Simulation summary

DFT (PBEsol) predicts that InSr3O (No. 221) ((001)-plane biaxial strain: +2%) (remark: without LO-TO splitting) has a highest Γ-point phonon frequency of 269 cm^-1.
DFT (PBEsol) predicts that Ta4CN (No. 12) has a Debye temperature from elastic constants of 424.1 K.
DFT (PBEsol) gives RhNa2 (No. 225) (at a pressure of 4 GPa) a wavenumber of the lowest-lying optical phonon at the Brillouin zone centre (negative if imaginary) of 185.4 cm^-1.
r2SCAN+D3(BJ)-ATM gives Ge2Sn4SiC (No. 38) (-0.8% axial strain in the [100] direction) a mean atomic volume of 24.7 A^3/atom.
DFT (PBEsol) gives Sn2Mg2Se3Te (No. 8) ((100)-plane biaxial strain: -2%) a strain energy of 4.763 meV atom⁻¹ and an average in-plane stress (tensile positive) of -1.573 GPa.
DD-r2SCANH predicts that In2S2Te (No. 109) has a calculated E_gap of 3.03 eV.
r2SCAN+D3(BJ) gives Sn2PtPdS8 (No. 2) a longest S bond length in the first coordination shell of 2.559 Å.
r2SCAN meta-GGA gives fcc palladium (+0.8% axial strain in the [111] direction) a cell length a of 3.912 Å, a D_calc of 11.81 g/cc, a mean distance to the closest neighbouring atom of 2.756 Å, a minimum first-shell coordination distance d_min of Pd of 2.756 Å, a longest Pd bond length in the first coordination shell of 2.776 Å and a mean transverse normal strain of -0.271 %. In the lab, unstrained Pd (cubic, Fm-3m) shows a = 3.89 Å and a density of 12.02 g/cm³ (293 K).
AK13 predicts that KCd2AlS4 (I-42m) has an average ε∞ of 4.157 and a n∞ (orientational average) of 2.039.
DFT (PBEsol) gives InRhTiMg (No. 216) (remark: doubtful) an average ε∞ of 24.96, a mean κ_lat (T = 300 K) of 4.702 W/mK, a Tr(κL)/3 at 300 K with zero isotopic mass variance of 4.726 W/mK and a n∞ (orientational average) of 4.996.
LDA (VWN) gives In2ScY2 (No. 71) a calculated E_gap of 0.00 eV.
HSE06 hybrid DFT gives TiCuZnIn (F-43m) a calculated E_gap of 0.00 eV.
N12 gives GaIn4As3Sb2 (No. 160) a calculated E_gap of 0.00 eV.
mTASK gives CuCsSi2 (No. 131) a calculated min. direct gap of 1.527 eV.
r2SCAN+SOC gives LuLa3S6 (No. 156) a calculated min. direct gap of 2.615 eV.
MACE-MPA-0 (machine-learned potential) predicts that Zr4Si2CN (P-3m1) (-1.5% biaxial strain in the (0001) plane) (remark: without LO-TO splitting) has a highest Γ-point phonon frequency of 461 cm^-1.